First-principles data

Q: What does ωB97M-V//ωB97X-D3(BJ) give for the gas-phase dissociation NiF → Ni + F (remark: not checked against measurements)?
A: The bond dissociation energy (BDE) at 0 K is 4.49 eV.

Q: What does CCSD(T)//ωB97X-D3(BJ) give for the gas-phase dissociation InEt2 → InEt + C2H5 (remark: not checked against measurements)?
A: The bond dissociation energy (BDE) at 0 K is 0.89 eV.